formula, case, theory, remark, result
layered hexagonal (held flat) AlN with Ca on 4.17% of the cation sites and Si on 4.17% of the cation sites, "stress-free, one quasi-random Al44Ca2Si2N48 cell", LDA, not checked against measurements, energy relative to the wurtzite phase 199.7 meV per formula unit
otherwise H-terminated Si(001)-(2×1), "reaction Si2H6(g) → SiH3* + SiH3* (dissociative adsorption; SiH3 goes to the Si atom and SiH3 to the Ga atom) at the two atoms of one dimer (bare Si and bare Ga), 2.36 nm² cell", transition-state theory on HSE06-D3(BJ)//r2SCAN+rVV10, r2SCAN+rVV10 missed its lab check on barriers, "log rate (base 10, s⁻¹ per free site) with the gas at 1 Torr as the initial state, at 400 °C 2.6; log rate (base 10, s⁻¹ per free site) with the gas at 1 Torr as the initial state, at 600 °C 2.6; log rate (base 10, s⁻¹ per free site) with the gas at 1 Torr as the initial state, at 800 °C 2.6; log rate (base 10, s⁻¹ per free site) with the gas at 1 Torr as the initial state, at 1000 °C 2.7; log10(k/s⁻¹) from the adsorbed state at 400 °C 8.7; log10(k/s⁻¹) from the adsorbed state at 600 °C 9.5"
4H-SiC, "nearest-neighbor V_Si–P_Si pair, 4H polytype, charge -2, spin 1/2, on the hexagonal site of Si and the quasi-cubic site of Si, about C1 symmetry, nucleus: C with 4 Si at 1.88 to 1.90 Å, 2.92 Å from the atom with the most spin", DD-PBE0 on HSE06 geometries, -, "isotropic ¹³C hyperfine coupling constant 14.5 MHz; dipolar part of the ¹³C hyperfine interaction, (A∥ − A_iso)/2 5.77 MHz; spin density integrated over the atom's Voronoi cell 0.049 electrons"
beta-Si3N4, "nearest-neighbor H_i–Ti_Si pair, charge 0, spin 1/2, about Cs symmetry, nucleus: Si with 4 N at 1.67 to 1.74 Å, 3.2 Å from the atom with the most spin", DD-PBE0 on HSE06 geometries, the isotropic part lacks core polarization, isotropic HFCC of ²⁹Si -32.0 MHz; b(²⁹Si) (A∥ = a + 2b) -1.93 MHz